DFT results

CdFrCl$_3$ (space group Pm-3m)
functional: r²SCAN
remark: doubtful
hole mass (harmonic mean over directions): 0.643 m_e

TaVAl2 (space group P4/mmm)
functional: r2SCAN+SOC
density of states within about 0.2 eV of the Fermi level: 0.528 states/eV per atom
mean Fermi velocity: 3.422 10⁵ m/s

PdRu$_2$W (space group P4/mmm)
functional: r²SCAN
calculated band gap: 0.00 eV

AuPt$_6$As (space group Fm-3m)
functional: SCAN+rVV10
formation energy: 0.02 eV/atom

ScLiTe$_2$ (space group R-3m)
functional: r²SCAN
hole mass (harmonic mean over directions): 0.310 m_e

YScF6 (space group Fm-3m)
functional: HSE06+BSE
binding energy of the lowest direct exciton: 2.997 eV
energy of the lowest bright exciton: 7.000 eV
refractive index at 589 nm with excitons: 1.497

Ni$_2$TaSi$_2$ (space group Fmmm)
functional: DFT-LDA
density of states within about 0.4 eV of the Fermi level: 0.513 states/eV per atom

Al$_2$WTi$_3$ (space group P-3m1)
functional: LDA (VWN)
density of states within about 0.2 eV of the Fermi level: 0.440 states/eV per atom

ZnBaGe (space group Cmcm)
functional: DFT-LDA
calculated band gap: 0.00 eV

Nb$_2$TaTiGe$_2$ (space group P4mm)
functional: PBEsol+SOC
density of states within about 0.2 eV of the Fermi level: 0.505 states/eV per atom

NiRuGe (space group P4/nmm)
functional: SevenNet-0 (machine-learned potential)
remark: without LO-TO splitting
highest zone-center phonon frequency: 287 cm-1

CuMgKSe$_2$ (space group P2/c)
functional: MACE-MPA-0 (machine-learned potential)
formation energy: -0.92 eV/atom

NiAu$_2$Ba (space group R-3m)
functional: HSE
calculated band gap: 0.00 eV

Sn$_3$Fe$_6$TiHf$_2$ (space group Immm)
functional: PET-OMat-S (machine-learned potential)
transverse speed of sound in a polycrystal: 3.150 km/s
elastic Debye temperature: 427.1 K

LaSr$_2$NaSe$_4$ (space group P2/m), (001) in-plane biaxial strain of -0.5%
functional: r2SCAN+D3(BJ)
mean electronic relative permittivity: 5.119
long-wavelength refractive index (mean over directions): 2.263

AgPdZrMg (space group F-43m)
functional: HSE
density of states within about 0.2 eV of the Fermi level: 0.664 states/eV per atom
mean Fermi velocity: 4.835 10⁵ m/s
shear modulus (Hill average): 32.07 GPa
Young's modulus (Hill average): 87.77 GPa
elastic constant C11: 141.3 GPa
elastic constant C12: 96.06 GPa